scalar-relativistic ωB97M-V predicts that a single gas-phase pair of neutral Ne and S atoms (ΔE = E_pair − ΣE_atom, lowest electronic state identified) (remark: not checked against measurements) has a V(r = 0.35 Å) of 1056.4 eV, a V(r = 0.4 Å) of 768.5 eV, a V(r = 0.45 Å) of 581.8 eV, a V(r = 0.5 Å) of 453.1 eV, a V(r = 0.6 Å) of 264.1 eV and a V(r = 0.7 Å) of 149.9 eV.

r2SCAN with HSE06 band edges gives the Pd_Si defect in α-quartz SiO2 in P3_221, no. 154 (remark: less sure for a partly filled d or f shell; the host's gap may be too narrow) an E(+1/0) - E_VBM of 1.37 eV, an E_CBM - E(+1/0) of 6.42 eV, an E(0/-1) - E_VBM of 3.12 eV, an E_CBM - E(0/-1) of 4.68 eV, an E(-1/-2) - E_VBM of 5.40 eV and an E_CBM - E(-1/-2) of 2.39 eV.